First-principles data

Formula; System; Method; Remark; Result
amorphous SiO2 with 4.1 OH/nm²; "bis(cyclopentadienyl)dimethylhafnium adsorbed on a full inhibitor layer of bis(dimethylamino)dimethylsilane (bound by SiMe2(NMe2)2 + H* → SiC4H12N* + C2H7N; 2.1 per nm²), 1.45 nm² slab cell, gas phase at 10 Pa"; transition-state theory on optB88-vdW//r2SCAN+rVV10; "not checked against measurements; one patch of a glass that a learned potential made; the slab has a lower form; with estimated vibrations"; log10 θeq of the intact molecule at 250 °C, neglecting reactions -3.7
a-Si3N4 surface bearing 4.3 NH2 groups and 4.3 NH groups per nm²; "MoCl5 adsorbed on a full inhibitor layer of pivalic acid (bound by tBuCOOH + NH2* → C5H9O2* + NH3; 3.4 per nm²), less one molecule per cell,, 1.16 nm² slab cell, gas phase at 10 Pa"; transition-state theory on HSE06-D3(BJ)//r2SCAN+rVV10; "not checked against measurements; one patch of a glass that a learned potential made; the slab has a lower form; with estimated vibrations"; log10 θeq of the intact molecule at 400 °C, neglecting reactions -6.4